Simulation summary

At the HSE06 hybrid DFT level, N_O defect near the interface between amorphous HfO2 and the amorphous InGaZn4O7 beneath it (d = 0.2 Å from interface 2 into a-InGaZn4O7, first shell 2 Hf / 1 Zn) (remark: one site in one model; this method missed its lab check) shows an isotropic hyperfine coupling constant A_iso of the 14N nucleus with the most spin density, charge state +2 of 29.3 MHz.
According to HSE06 hybrid DFT, an N dangling bond (backed by two Si and one Ga) with added F near the interface of Si3N4 on the polar faces of Al0.25Ga0.75N (1.1 Å into the amorphous Si3N4 from interface 1, the metal face, (0001), of Al0.25Ga0.75N against Si3N4) (remark: one site in one model; this method missed its lab check) has an isotropic hyperfine coupling constant A_iso of the 14N nucleus with the most spin density, charge state +1 of 29.0 MHz.
According to HSE06 hybrid DFT, an O interstitial near the Al2SiO5/GaN(0001) interface (0.4 Å into the amorphous Al2SiO5 from interface 2, the N face, (000-1), of GaN against Al2SiO5, bonded to 1 H + 1 N at charge 0, bonded to 2 Al at charge -2) (remark: one site in one model; the defect moves or rebonds away from this site; this method missed its lab check) has an isotropic hyperfine coupling constant A_iso of the 14N nucleus with the most spin density, charge state -1 of 32.2 MHz.
According to HSE06 hybrid DFT, an O vacancy decorated with NH near the interface of amorphous HfO2 on amorphous In2O3 (in the amorphous HfO2, 1.0 Å away from interface 1) (remark: one site in one model; the passivant doesn't stay bonded at the defect; the defect moves or rebonds away from this site; its depth differs with its charge; this method missed its lab check) has an isotropic hyperfine coupling constant A_iso of the 14N nucleus with the most spin density, charge state +5 of 42.8 MHz.
At the HSE06 hybrid DFT level, N_O with added F near the a-Al2O3/a-InGaZnO4 interface (in the amorphous InGaZnO4, 2.5 Å away from interface 1) (remark: one site in one model; this method missed its lab check) shows an isotropic hyperfine coupling constant A_iso of the 14N nucleus with the most spin density, charge state +3 of 41.9 MHz.
According to HSE06 hybrid DFT, N_O defect near the interface between amorphous HfO2 and the amorphous InGa3Zn2O8 beneath it (d = 2.3 Å from interface 1 into a-InGa3Zn2O8, first shell 2 Ga / 1 In) (remark: one site in one model; this method missed its lab check) has an isotropic hyperfine coupling constant A_iso of the 14N nucleus with the most spin density, charge state +2 of 40.4 MHz.
At the HSE06 hybrid DFT level, an O vacancy with added NH near the interface of amorphous La2O3 on amorphous SiO2 (1.8 Å into the amorphous La2O3 from interface 1) (remark: one site in one model; the passivant doesn't stay bonded at the defect; this method missed its lab check) shows an isotropic hyperfine coupling constant A_iso of the 14N nucleus with the most spin density, charge state +5 of 32.7 MHz.
According to HSE06 hybrid DFT, a Ga dangling bond (backed by three N) with added Br near the interface of Si3N4 on the polar faces of GaN (0.6 Å into the GaN from interface 1, the Ga face, (0001), of GaN against Si3N4) (remark: one site in one model; the passivant also bonds to other atoms; this method missed its lab check) has an isotropic hyperfine coupling constant A_iso of the 14N nucleus with the most spin density, charge state +1 of 31.0 MHz.
According to HSE06 hybrid DFT, Ga vacancy point defect near the junction of GaN(0001) and Al0.25Ga0.75N lattice-coherent with it in the plane (depth 6.2 Å in GaN, interface 1 = Ga-polar (0001) GaN meeting Al0.25Ga0.75N, 4 N nearest neighbours) (remark: one site in one model; the defect moves or rebonds away from this site; this method missed its lab check) has an isotropic hyperfine coupling constant A_iso of the 14N nucleus with the most spin density, charge state +4 of 33.8 MHz.